Q: What does harmonic transition-state theory on RPBE//rev-vdW-DF2 give for the reaction PF* → F* + P* on Ir(111)?
A: The 200 °C forward rate constant, log10(k/s⁻¹) is 1.5, the 300 °C forward rate constant, log10(k/s⁻¹) is 3.5, the 400 °C forward rate constant, log10(k/s⁻¹) is 4.9 and the log10 of the reverse rate constant in s⁻¹ at 300 °C, per site at unit coverages is 8.7.

Task: estimate the harmonic transition-state theory on RPBE//rev-vdW-DF2 result for the reaction ring-C6* → chain-C6* on Si-terminated tetragonal MoSi2(112) (chain-C6: a chain of bare carbon atoms, ring-C6: a ring of bare carbon atoms) (remark: a pose that displaces a surface atom is lower; the surface itself rearranges).
Answer: 200 °C forward rate constant, log10(k/s⁻¹) 3.9, 300 °C forward rate constant, log10(k/s⁻¹) 5.5 and 400 °C forward rate constant, log10(k/s⁻¹) 6.7